[rev-vdW-DF2] trimethylaluminium on clean Pt(111), coverage 0.94 per nm², intact (remark: the same calculation in r2SCAN+rVV10 missed its lab check; counts from the monomer, though the vapour can be largely dimers; at best metastable, as a reacted form is lower in r2SCAN+rVV10): electronic adsorption energy ΔE_ads, exothermic negative = -0.49 eV
[ωB97M-V/SMD//B3LYP-D4 with no outer waters] [MoO2(PO4)(OH)(H2O)]²⁻ dianion in the aqueous phase, distorted octahedral, singlet, ligand bound by 2 phosphoryl O; ligand, in any protonation state: phosphate: lowest Wiberg bond order from Mo to the ligand's phosphoryl O = 0.38, highest Wiberg bond order from Mo to the ligand's phosphoryl O = 0.60, minimum Wiberg index of the Mo=O bonds = 1.63, highest Mo–oxo Wiberg bond order = 1.71, bond order between molybdenum and coordinated OH⁻ from Wiberg analysis = 0.75, molybdenum–water Wiberg bond order (WBO) = 0.12
[r²SCAN+rVV10] a 3-layer stack of WSe2 in AbA BcB AbA stacking, sites lettered from the bottom, anions in capitals (remark: not checked against measurements): interlayer E_bind (per interface) = 21.64 meV/Å²
[transition-state theory on rev-vdW-DF2//r²SCAN+rVV10] amorphous Si3N4 with 4.3 NH2 and 4.3 NH per nm², reaction N-H* + MoF6 → N-MoF5* + HF, 1.16 nm² cell, gas at 10 Pa (remark: this method missed its lab check on sticking probabilities; a lower path may exist; its edge-sharing tetrahedra may be unusually reactive; one patch of a glass that a learned potential made; the slab has a lower form): log₁₀ of the net reaction rate per surface site (s⁻¹) at 150 °C, side reactions ignored = 2.8, log₁₀ of the net reaction rate per surface site (s⁻¹) at 250 °C, side reactions ignored = 2.0, log₁₀ of the net reaction rate per surface site (s⁻¹) at 350 °C, side reactions ignored = 1.4, log₁₀ of the net reaction rate per surface site (s⁻¹) at 450 °C, side reactions ignored = 1.0
[optB86b-vdW] an antiparallel bilayer of SnSe2 sliding from AbC AcB to AbC BaC stacking, at +2% biaxial strain, sites lettered from the bottom, anions in capitals (remark: not checked against measurements; sensitive to the choice of valence shells): binding energy between the layers = 21.73 meV/Å², potential energy barrier for sliding one layer over the other = 30.75 meV per unit cell, barrier height per unit area along the sliding path = 2.325 meV/Å², theoretical shear strength for interlayer slip = 518 MPa
[rev-vdW-DF2] SiHCl adsorbed on Si-terminated TiSi(210) (axes b < c < a): adsorbate net charge from Bader charge analysis = -0.46 e, ΔΦ upon adsorption (1 adsorbate per 0.97 nm²) = 0.04 eV, maximum harmonic vibrational wavenumber of the adsorbate = 2071 cm⁻¹
[B2GP-PLYP-D3(BJ)//ωB97X-D3(BJ)] gas-phase ion-pair formation e⁻ + AlMe3(py) → AlMe2(py)⁺ + CH3⁻ + e⁻, py: pyridine (remark: not checked against measurements): thermochemical reaction threshold ΔE(0 K) = 7.99 eV
[LAK on r²SCAN+rVV10 geometries] 2H-phase MoSe2 (P63/mmc) with 2% V-for-Mo substitution (dopant concentration 3.2×10²⁰ cm⁻³), bulk layered crystal, periodic array of neutral dopants, at the undoped r2SCAN+rVV10 lattice, no spin-orbit coupling (remark: the same calculation in HSE06 missed its lab check): optical mass m_opt of the pristine host in the rigid-band approximation (RBA) at equivalent hole doping = 0.944 mₑ, unscreened ħω_p (undoped host, rigid bands, same hole concentration) = 0.687 eV